With HSE06, as a correction to r2SCAN+rVV10, we obtain for the (102) face of Cd3BeS4 (I-42m, tetragonal) an ionisation energy (IE) of the most stable crystal face calculated with HSE06 of 6.72 eV and an electron affinity (EA) from the HSE06 hybrid functional of 3.90 eV.

Calculations on NbVMo2B4 (Amm2, orthorhombic) with r²SCAN yield a crystal elongation from the Wulff construction of 1.05, a flatness of the crystal's equilibrium form of 1.01, a percentage of total facet area from the dominant form in the equilibrium morphology of 51 %, a surface energy weighted by Wulff facet area fractions of 3.136 J/m^2, a formation energy of a 5 nm nanoparticle of -0.442 eV/atom and a sphericity of the Wulff shape of 0.94.

With r²SCAN, we obtain for La5Ir2Hg2 (Cmce) a magnetic moment per atom of 0.00 μ_B/atom.

Calculations on Ba2Pt3 (R-3m) with r²SCAN yield a formation energy from the elements of -0.77 eV/atom.

Calculations on orthorhombic IrSi (temperature: 1600) with PET-MAD, by classical dynamics at 300 K yield a linear CTE at 300 K (MD, universal potential) of 7.2 ppm/°C.

With r²SCAN, we obtain for In3SbSe2 (Immm, orthorhombic) a theoretical bandgap energy of 0.00 eV.

Calculations on AgHg2GaS4 (I-42m) with an optimally tuned hybrid with spin-orbit coupling yield a theoretical bandgap energy of 1.33 eV.

Calculations on Sr2GdCu3O7 (Pmmm, orthorhombic) with r2SCAN+U yield a maximum local moment m_max of 6.88 μB, a magnetisation μ0M of 0.00 T, an absolute value of the spin polarization at EF of 0.00 % and an E(lowest non-FM order) − E(FM) of -41 meV per magnetic atom.